{"formula": "Zr3Ni4Ge4", "sg": "Immm, #71", "xc": "r²SCAN", "bare Drude plasma energy [eV]": 1.95, "minimum Drude plasma frequency over polarization directions [eV]": 1.07, "lowest plasmon excitation energy [eV]": 18.39, "absorptance averaged over the solar spectrum in the opaque limit [%]": 48, "luminous transmittance of a 10 nm thick film [%]": 23, "hyperbolic spectral bandwidth Δ(ħω) [eV]": 0.00}
{"formula": "SrLuCuSe3", "sg": "Cmcm, #63", "xc": "r2SCAN shifted to the HSE06 gap", "n_a(589 nm)": 2.78, "refractive index along the b axis at 589 nm": 2.69, "refractive index at 589 nm for light polarized along c": 2.77}
{"formula": "Sc2CoZn", "sg": "P4/mmm, #123", "xc": "r²SCAN", "ΔE_f [eV per atom]": -0.4}
{"formula": "Ti3PdN", "sg": "Cmcm, #63", "xc": "r²SCAN", "hyperbolic spectral bandwidth Δ(ħω) [eV]": 0.00, "average interband contribution to Im(ε) in the 800–2500 nm range": 41}